Computed values

Compound; Space group; System; Theory; Result; measured
AuAlO2; R-3m; temperature: 300; r²SCAN; "κL along the highest-κ direction at 300 K (r2SCAN, BTE) 39.98 W/(m K); κL (avg., isotopically pure, 300 K, r2SCAN-BTE) 38.29 W/(m K); four-phonon contribution to the total scattering rate of heat-carrying phonons at 300 K (BTE, r2SCAN) 12.2 %; phonon mean free path at 50% cumulative lattice thermal conductivity at 300 K (BTE, r2SCAN) 47.4 nm; κph,a (300 K, r2SCAN BTE) 39.98 W/(m K); κ_lat,b (300 K, BTE, r2SCAN) 39.98 W/(m K)"; -
zinc aluminum tin antimonide ZnAl2SnSb4; I-42m; temperature: 300; r²SCAN; "κL along the highest-κ direction at 300 K (r2SCAN, BTE) 21.43 W/(m K); κL (avg., isotopically pure, 300 K, r2SCAN-BTE) 21.19 W/(m K); four-phonon contribution to the total scattering rate of heat-carrying phonons at 300 K (BTE, r2SCAN) 14.6 %; phonon mean free path at 50% cumulative lattice thermal conductivity at 300 K (BTE, r2SCAN) 509.2 nm; κph,a (300 K, r2SCAN BTE) 21.43 W/(m K); κ_lat,b (300 K, BTE, r2SCAN) 21.43 W/(m K)"; -
zinc-blende aluminium phosphide; -; temperature: 300; r2SCAN+rVV10; "κL along the highest-κ direction at 300 K (r2SCAN, BTE) 105.71 W/(m K); κL (avg., isotopically pure, 300 K, r2SCAN-BTE) 105.71 W/(m K); four-phonon contribution to the total scattering rate of heat-carrying phonons at 300 K (BTE, r2SCAN) 9.0 %; phonon mean free path at 50% cumulative lattice thermal conductivity at 300 K (BTE, r2SCAN) 218.1 nm; κph,a (300 K, r2SCAN BTE) 105.71 W/(m K); κ_lat,b (300 K, BTE, r2SCAN) 105.71 W/(m K)"; thermal conductivity = 92 W/(m K) (cubic)
silver beryllium aluminum oxide AgBeAlO3; P3m1; temperature: 300, grain: 20; r²SCAN; "κL along the highest-κ direction at 300 K (r2SCAN, BTE) 60.78 W/(m K); κL (avg., isotopically pure, 300 K, r2SCAN-BTE) 49.31 W/(m K); four-phonon contribution to the total scattering rate of heat-carrying phonons at 300 K (BTE, r2SCAN) 8.6 %; phonon mean free path at 50% cumulative lattice thermal conductivity at 300 K (BTE, r2SCAN) 37.0 nm; κph,a (300 K, r2SCAN BTE) 60.78 W/(m K); κ_lat,b (300 K, BTE, r2SCAN) 60.78 W/(m K)"; -
magnesium zirconium tin oxide Mg2ZrSnO6; R3; temperature: 300; r²SCAN; "κL along the highest-κ direction at 300 K (r2SCAN, BTE) 9.69 W/(m K); κL (avg., isotopically pure, 300 K, r2SCAN-BTE) 9.77 W/(m K); four-phonon contribution to the total scattering rate of heat-carrying phonons at 300 K (BTE, r2SCAN) 3.7 %; phonon mean free path at 50% cumulative lattice thermal conductivity at 300 K (BTE, r2SCAN) 69.8 nm; κph,a (300 K, r2SCAN BTE) 9.56 W/(m K); κ_lat,b (300 K, BTE, r2SCAN) 9.56 W/(m K)"; -
BeCu2Se4Si; I-42m; -; r²SCAN; κL along the highest-κ direction at 300 K (r2SCAN, BTE) 8.59 W/(m K); -
Ga3AlN4; Pm; -; r²SCAN; κL along the highest-κ direction at 300 K (r2SCAN, BTE) 164.85 W/(m K); -
CdCs2GeSe4; C2/c; temperature: 300; r2SCAN+rVV10; "κL along the highest-κ direction at 300 K (r2SCAN, BTE) 0.30 W/(m K); κL (avg., isotopically pure, 300 K, r2SCAN-BTE) 0.29 W/(m K); four-phonon contribution to the total scattering rate of heat-carrying phonons at 300 K (BTE, r2SCAN) 23.7 %; phonon mean free path at 50% cumulative lattice thermal conductivity at 300 K (BTE, r2SCAN) 13.1 nm; κph,a (300 K, r2SCAN BTE) 0.30 W/(m K); κ_lat,b (300 K, BTE, r2SCAN) 0.29 W/(m K)"; -